First-principles data

According to r2SCAN+rVV10, SiH2I2 adsorbed on a full inhibitor layer of (dimethylamino)trimethylsilane (bound by SiMe3(NMe2) → SiC5H14N* + ½ H2; 2.0 per nm²) on bare W(110) slab (in-plane cell area 1.48 nm²) has a nearest-neighbour distance from the molecule's Si to inhibitor H of 2.82 Å, a z-position of the precursor Si relative to the top heavy atom of the undisturbed layer of 1.2 Å and a Q<sub>Bader</sub>(adsorbate) of 0.02 e.